First-principles data

formula	space group	theory	result
Co₂CuOPd	No. 123	DFT (PBEsol)	density 8.822 g/cm³; mean distance to the nearest neighbour 2.045 Å; mean distance from Pd to its 2 nearest neighbours 2.121 Å; mean distance from Co to its 2 nearest neighbours 1.836 Å
MgBeSi2As2P2	C2	DFT (r2SCAN)	density 3.144 g/cm³; mean distance to the nearest neighbour 2.295 Å; lattice constant a 7.691 Å; lattice constant b 10.64 Å; lattice constant c 5.440 Å; β of the conventional cell 134.4 °
Ba2Ta5Nb3O12	Fmmm	DFT (r2SCAN)	density 9.545 g/cm³; mean distance to the nearest neighbour 2.161 Å; lattice constant a 8.352 Å; lattice constant b 8.377 Å; lattice constant c 16.41 Å; mean distance from Nb to its 4 nearest neighbours 2.116 Å
InAl2GaP2Sb2	P1	DFT (r2SCAN)	density 4.394 g/cm³; mean distance to the nearest neighbour 2.476 Å; lattice constant a 5.912 Å; lattice constant b 5.923 Å; lattice constant c 7.181 Å; mean distance from Ga to its 4 nearest neighbours 2.528 Å
V8Ga4B3C	R3m	DFT (r2SCAN)	density 6.210 g/cm³; mean distance to the nearest neighbour 2.202 Å; lattice constant a 5.879 Å; lattice constant c 19.58 Å; mean distance from C to its 6 nearest neighbours 2.021 Å; mean distance from B to its 6 nearest neighbours 2.066 Å
Sr2Na4Se3S	Cm	DFT (PBEsol)	density 3.371 g/cm³; mean distance to the nearest neighbour 2.862 Å; lattice constant a 16.75 Å; lattice constant b 4.540 Å; lattice constant c 7.866 Å; β of the conventional cell 118.0 °
Au₂BInSe₄	No. 82	DFT (r2SCAN)	density 7.507 g/cm³; mean distance to the nearest neighbour 2.285 Å; lattice constant a 5.802 Å; lattice constant c 10.98 Å; mean distance from Au to its 4 nearest neighbours 2.619 Å
Ta2Nb2SeS11	Pm	r2SCAN+D3(BJ)	density 5.398 g/cm³; mean distance to the nearest neighbour 2.472 Å; lattice constant a 9.465 Å; lattice constant b 3.393 Å; lattice constant c 9.798 Å; β of the conventional cell 106.8 °
AlPTi₃	No. 63	DFT (r2SCAN)	density 3.999 g/cm³; mean distance to the nearest neighbour 2.433 Å; lattice constant a 3.376 Å; lattice constant b 10.92 Å; lattice constant c 9.084 Å; mean distance from P to its 6 nearest neighbours 2.355 Å
Mg2HfTiP2N2	P-1	DFT (r2SCAN)	density 5.112 g/cm³; mean distance to the nearest neighbour 2.303 Å; mean distance from N to its 6 nearest neighbours 2.482 Å; mean distance from P to its 6 nearest neighbours 2.459 Å
Al₃Ga₂PSb₄	No. 8	hybrid DFT (HSE06)	density 4.506 g/cm³; mean distance to the nearest neighbour 2.548 Å; lattice constant a 14.09 Å; lattice constant b 4.262 Å; lattice constant c 10.42 Å; β of the conventional cell 119.6 °
La₂PSbY	No. 26	DFT (r2SCAN)	density 5.988 g/cm³; mean distance to the nearest neighbour 3.060 Å; lattice constant a 4.282 Å; lattice constant b 8.215 Å; lattice constant c 8.189 Å; mean distance from Sb to its 9 nearest neighbours 3.321 Å
SbTi	No. 198	DFT (r2SCAN)	density 7.184 g/cm³; mean distance to the nearest neighbour 2.790 Å; lattice constant a 5.393 Å; mean distance from Sb to its 13 nearest neighbours 3.099 Å
InNb₂O₈Sb	No. 5	hybrid DFT (HSE06)	density 6.298 g/cm³; mean distance to the nearest neighbour 1.961 Å; lattice constant a 6.972 Å; lattice constant b 11.09 Å; lattice constant c 4.924 Å; β of the conventional cell 130.3 °
Fe₅GaIr₂Ni₄	No. 1	DFT (PBEsol)	density 11.52 g/cm³; mean distance to the nearest neighbour 2.482 Å; lattice constant a 4.377 Å; lattice constant b 5.122 Å; lattice constant c 6.730 Å; mean distance from Ni to its 12 nearest neighbours 2.537 Å
AsCa₃P₂S₃Y₃	No. 8	hybrid DFT (HSE06)	density 3.637 g/cm³; mean distance to the nearest neighbour 2.822 Å; lattice constant a 7.012 Å; lattice constant b 12.14 Å; lattice constant c 7.046 Å; β of the conventional cell 109.4 °
AlCNOTi₄	No. 44	DFT (r2SCAN)	density 4.664 g/cm³; mean distance to the nearest neighbour 2.186 Å; lattice constant a 2.998 Å; lattice constant b 23.84 Å; lattice constant c 5.191 Å; mean distance from C to its 6 nearest neighbours 2.078 Å
Nb₂S₄Se₄SnTi	No. 12	r2SCAN+rVV10	density 5.089 g/cm³; mean distance to the nearest neighbour 2.535 Å; lattice constant a 24.74 Å; lattice constant b 3.518 Å; lattice constant c 6.167 Å; β of the conventional cell 104.4 °
Al₃CaGa₃Ir	No. 99	DFT (r2SCAN)	density 5.775 g/cm³; mean distance to the nearest neighbour 2.594 Å; lattice constant a 4.227 Å; lattice constant c 8.407 Å; mean distance from Ga to its 5 nearest neighbours 2.630 Å; mean distance from Al to its 5 nearest neighbours 2.608 Å
AlAs₄GaMgSn	No. 82	hybrid DFT (HSE06)	density 4.476 g/cm³; mean distance to the nearest neighbour 2.504 Å; lattice constant a 5.842 Å; lattice constant c 11.73 Å; mean distance from Ga to its 4 nearest neighbours 2.482 Å; mean distance from Al to its 4 nearest neighbours 2.475 Å
Co₃Cu₃W₂	No. 155	DFT (r2SCAN)	density 12.64 g/cm³; mean distance to the nearest neighbour 2.375 Å; lattice constant a 6.781 Å; lattice constant c 7.278 Å; mean distance from Cu to its 14 nearest neighbours 2.675 Å
Ba₆Ni₂O₅S₃	No. 5	DFT (PBEsol)	density 5.221 g/cm³; mean distance to the nearest neighbour 2.334 Å; lattice constant a 11.96 Å; lattice constant b 8.596 Å; lattice constant c 7.402 Å; β of the conventional cell 110.9 °
Ta4NbTe4	I4/m	DFT (PBEsol)	density 11.63 g/cm³; mean distance to the nearest neighbour 2.781 Å; lattice constant a 10.20 Å; lattice constant c 3.646 Å; mean distance from Nb to its 7 nearest neighbours 2.903 Å; mean distance from Ta to its 7 nearest neighbours 2.831 Å
Nb₃PdPtTa₃	No. 146	DFT (r2SCAN)	density 13.49 g/cm³; mean distance to the nearest neighbour 2.649 Å; mean distance from Pt to its 12 nearest neighbours 2.889 Å; mean distance from Pd to its 12 nearest neighbours 2.892 Å